compound; space group; case; method; remark; result
Ag₄TiSc; P4/mmm; (101) slab, 12.8 Å film; r2SCAN meta-GGA; -; "mean NN distance 2.823 Å; geometric slab thickness excluding atomic radii 11.77 Å; shortest interatomic distance 2.800 Å"
AlZn₅Y₆; Cmmm; -; DFT (PBEsol); -; D(E) averaged from about 0.4 eV below to about 0.4 eV above E_F 0.845 states/eV per atom
U₂SbAsSe₂; P2₁/m; (010) slab, 8.0 Å film; PBEsol+SOC; -; WF 4.09 eV
Co2PtNi9; P-3m1; -; DFT (PBEsol); -; "formation energy referenced to the Pm3̄m phases of PtNi₃ and CoNi₃ 6.456 meV per atom; ν_VRH 0.302; aggregate compressional wave velocity V_P 5.957 km s⁻¹; aggregate shear-wave velocity V_S 3.175 km s⁻¹; θ_D^el 476.8 K"
AlCu₂Ba; R3̄m; (101̄0) slab, 12.3 Å film; r2SCAN meta-GGA; -; theoretical bandgap 0.00 eV
TiBaO₃; C2/c; (010) slab, 10.8 Å film; HSE06 hybrid DFT; -; valence band maximum below the vacuum level 6.51 eV
Ti₂WZr₂C₅; R3m; Hf(Zr) (site 1 of 2), 1 in 8; HSE06 hybrid DFT; -; D(E) averaged from about 0.4 eV below to about 0.4 eV above E_F 0.178 states/eV per atom
SrTaF7; P21/m; (010) surface, 10.8 Å film; MS-PBEl; -; valence band maximum below the vacuum level 9.19 eV
Ti₄P₃; I4̄3d; -; DFT (PBEsol); -; D(E) averaged from about 0.4 eV below to about 0.4 eV above E_F 0.688 states/eV per atom
hexagonal Ti₅Si₃; -; Fe(Ti) (15-fold site), 1 in 20; SevenNet-l3i5 (machine-learned potential); -; energy of substitution 1.47 eV
GdPtSi; I41md; (110) surface, 7.2 Å film; HISS; -; "D(E) averaged from about 0.2 eV below to about 0.2 eV above E_F 0.394 states/eV per atom; spin polarization ratio near the Fermi energy 17.42 %; largest on-site spin moment 7.144 μB"
AgAu₂; I4/mmm; (001) slab, 18.4 Å film; r2SCAN meta-GGA; -; "mean NN distance 2.895 Å; geometric slab thickness excluding atomic radii 16.48 Å; shortest interatomic distance 2.884 Å"
GaNiYb; Pnma; -; DFT (PBEsol); -; D(E) averaged from about 0.4 eV below to about 0.4 eV above E_F 3.472 states/eV per atom
BaLa4; I4/mmm; neutral Ba interstitial, 25-atom cell, La-rich; OFR2; doubtful: it includes the strain energy of another functional's geometry; defect formation enthalpy ΔH_f 0.92 eV
AlCuPt₂; I4/mmm; V(Cu)⁰, 32-atom cell; r2SCAN meta-GGA; -; D(E) averaged from about 0.4 eV below to about 0.4 eV above E_F 0.262 states/eV per atom
ZnAuSrSi₂; I4̄m2; -; r2SCAN meta-GGA; -; D(E) averaged from about 0.4 eV below to about 0.4 eV above E_F 0.218 states/eV per atom